r2SCAN meta-GGA run on (1 0 0) Ba2InGa3Al4 surface (P-4m2), BaInGaAl2-terminated, with BaGa2Al2 beneath finished: WF = 3.57 eV